| Formula | Symmetry | System | Method | Remark | Result |
|---|---|---|---|---|---|
| ordered Hg₀.₂₅Zn₀.₇₅S₀.₆₂₅Se₀.₃₇₅ | P3m1, trigonal | point defect Te_S (site 4 of 5), sublattice concentration 1/15 | DFT-r2SCAN | - | a-axis lattice constant 3.966 Å; unit cell dimension c 26.52 Å; avg. dopant–NN distance (4 neighbors) 2.605 Å; ΔV/V (per-atom volumes) 1.642 % |
| BaPd2S4 | P21/m | Te substituting for S (next to 1 S), 1 in 32 | DFT-HSE06 | - | a-axis lattice constant 6.748 Å; cell length b 6.850 Å; unit cell dimension c 7.260 Å; avg. dopant–NN distance 2.453 Å; ΔV/V (per-atom volumes) 0.880 % |
| CuF₃ | R-3c, rhombohedral | point defect S_F, sublattice concentration 1/24 | DFT-r2SCAN | - | substitutional energy 0.08 eV |
| Cu₂RhSc | P4/mmm, tetragonal | point defect Mn_Rh, sublattice concentration 1/8 | DFT-r2SCAN | - | a-axis lattice constant 3.732 Å; unit cell dimension c 4.019 Å; avg. dopant–NN distance (12 neighbors) 2.711 Å; ΔV/V (per-atom volumes) 0.421 % |
| Ga₅IrZr₃ | P31m, trigonal | point defect Ir_Zr⁰, 27-atom simulation cell, with respect to the elemental phases | DFT-PBEsol | - | formation energy E_f 2.36 eV |
| La₃PtRh₂Sn₃ | P-62m, hexagonal | (10-10) slab, 19.4 Å slab | vdW-DF2 | - | work function 3.20 eV |
| cubic MgO₂ | - | point defect As_Mg, sublattice concentration 1/16 | DFT-PBEsol | - | net magnetic moment of the simulation cell (spin only) 1 μ_B |
| PtCu3 | I4/mmm | (100) surface, 5.6 Å film | DFT-HSE06 | doubtful: it includes the strain energy of another functional's geometry | γ_surf 1.64 J m-2 |
| TaNb7As2P6 | Cm | neutral As vacancy (next to 6 Nb), 32-atom cell, from the pure elements | DFT-PBEsol | - | formation energy E_f 3.87 eV |
| Cu₄Pd₃ | R-3, rhombohedral | - | DFT-HSE06 | doubtful | electronic density of states near the Fermi level (within about 0.4 eV) 0.179 states/eV per atom |
| Nb₂RhS₆ | C2/m, monoclinic | - | rMS-RPBEl | - | electronic density of states near the Fermi level (within about 0.2 eV) 0.258 states/eV per atom |
| FrI₃Zn | Cmc2₁, orthorhombic | - | DFT-PBEsol | - | atomic volume 42.5 Å^3/atom |